Simulation summary

DFT-r2SCAN predicts that the point defect V_{Sr}^{×} in SrTe2 (I4/mcm, #140) (48-atom simulation cell) has an average outward displacement of the defect's nearest neighbors of -0.004 Å and a largest host-atom relaxation distance of 0.106 Å. DFT-PBEsol predicts that BaPtAl2 (001) (Cmcm, #63) (3.7 Å thick film) has a calculated band gap Eg of 0.00 eV. DFT-r2SCAN gives SrCa3AgPd3 (Pmm2, #25) an Ag–neighbour distance averaged over the 14 closest atoms of 3.352 Å. DFT-r2SCAN gives Mo2Mn3Fe (R-3m, #166) (remark: doubtful) a magnetization M of 0.08 μB per atom. SCAN predicts that the point defect V_{C}^{×} in Ge7C (R3m, #160) (biaxially strained by -1.6% in the (111) plane, cell of 32 atoms) has a DOS within ~0.4 eV of EF of 0.290 states/eV per atom. DFT-PBEsol predicts that CuAg2InP2O8 (C2/m, #12) has a volume of 12.1 Å³ per atom. HSEsol gives V2Al3 (P4132) a DOS within ~0.4 eV of EF of 0.476 states/eV per atom. BLYP predicts that a thin film exposing the (11-20) face of SrPdSb (thickness t ≈ 9 Å (ordered-cell indices), Bi substitution at the outermost Sb sites) has a calculated band gap Eg of 0.00 eV. r2SCAN+rVV10 gives CrPd4 (I4/m, #87) (remark: not the ground state; doubtful: it includes the strain energy of another functional's geometry) a formation energy from the elements of -0.10 eV per atom. BLYP+D3 gives a neutral Zn-on-Si antisite in Zn2SnSiN4 (I-4) (40-atom cell, from the pure elements) (remark: doubtful: it includes the strain energy of another functional's geometry) an E_f of 5.84 eV. DFT-r2SCAN predicts that the point defect In_{Al} (site 1 of 4) in AgAl7 (R-3m, #166) (site fraction 1/28) has a substitution energy of 0.84 eV. r2SCAN+SOC gives the (001) surface of Au3Ag4Sn2 (C2/m) (16.7 Å film) a WF of 4.63 eV.